DFT results

amorphous Al2O3 with 7.2 OH per nm², inhibitor layer of butylsilane (bound by SiH3(nBu) + H* → SiC4H11* + H2), 1.11 nm² cell | rev-vdW-DF2//r2SCAN+rVV10 (remark: r2SCAN+rVV10 missed its lab check on layers' densities and losses; one patch of a glass that a learned potential made; sensitive to the site; the slab has a lower form) | coverage-dependent reaction energy per added molecule (0 to 0.9 molecules per nm²) -1.42 eV | coverage-dependent reaction energy per added molecule (0.9 to 1.8 molecules per nm²) -1.49 eV | coverage-dependent reaction energy per added molecule (1.8 to 2.7 molecules per nm²) -1.12 eV | coverage-dependent reaction energy per added molecule (2.7 to 3.6 molecules per nm²) -1.11 eV
native copper oxide modeled as Cu2O(100) with 5.6 bridging OH nm⁻², inhibitor layer of aniline (bound by aniline + OH* → C6H6N* + H2O), lateral cell area: 1.43 nm² | rev-vdW-DF2//r2SCAN+rVV10 (remark: r2SCAN+rVV10 missed its lab check on layers' densities and losses) | coverage-dependent reaction energy per added molecule (0 to 0.7 molecules per nm²) -0.23 eV | coverage-dependent reaction energy per added molecule (0.7 to 1.4 molecules per nm²) -0.32 eV | coverage-dependent reaction energy per added molecule (1.4 to 2.1 molecules per nm²) -0.36 eV | coverage-dependent reaction energy per added molecule (2.1 to 2.8 molecules per nm²) -0.47 eV | coverage-dependent reaction energy per added molecule (2.8 to 3.5 molecules per nm²) -0.35 eV | coverage-dependent reaction energy per added molecule (3.5 to 4.2 molecules per nm²) -0.46 eV